DFT results

## manganese selenide [P-3m1]
LDA (VWN) results
net spin moment: 0.00 μB/atom

## K2VBr6 [Fm-3m], opposite spins on successive (111) layers
mBEEF results
net spin moment: 0.00 μB/atom

## rhombohedral bismuth ferrite [R3c], sheared by +5.4% between the [0001] and [11-20] axes
PBEsol results
net spin moment: 0.00 μB/atom
lab value: BiFeO3 (perovskite): saturation moment per atom 0.01 μB (in a saturating field, 5 K, weak ferromagnetism of canted antiferromagnet, epitaxial film, SQUID magnetometry)

## FeCo3Au3 [Cm], -3% strain applied along the [100] axis
r2SCAN results
net spin moment: 1.26 μB/atom